DFT results

compound & system & functional & remark & result \\
\hline
isolated slab with 5 metal-atom layers built from bulk P21/c ZrO2 in the (111) orientation & -3% equibiaxial strain, adsorbate-free & r2SCAN+rVV10 & not checked against measurements & effective coordination number (ECoN) of cation layer 1, counted from the surface (average of the two surfaces) 5.6; effective coordination number (ECoN) of cation layer 2, counted from the surface (average of the two surfaces) 6.6; effective coordination number (ECoN) of cation layer 3, counted from the surface (average of the two surfaces) 6.6 \\
isolated slab with 3 metal-atom layers built from bulk P21/c Hf0.5Zr0.5O2 in the (-111) orientation & Hf and Zr alternating plane by plane, 4 surface O swapped for 2 F apiece on each side of a cell of area 44 Å² & r2SCAN+rVV10 & not checked against measurements & effective coordination number (ECoN) of cation layer 1, counted from the surface (average of the two surfaces) 6.6; effective coordination number (ECoN) of cation layer 2, counted from the surface (average of the two surfaces) 6.7 \\
freestanding (100)-oriented HfO2 thin film 6 cation layers thick, cut from the ferroelectric orthorhombic Pca2_1 phase & 2 × 1 surface unit cell, both faces bare, polar direction [001] & r2SCAN+rVV10 & not checked against measurements & effective coordination number (ECoN) of cation layer 1, counted from the surface (average of the two surfaces) 4.9; effective coordination number (ECoN) of cation layer 2, counted from the surface (average of the two surfaces) 6.2; effective coordination number (ECoN) of cation layer 3, counted from the surface (average of the two surfaces) 6.5 \\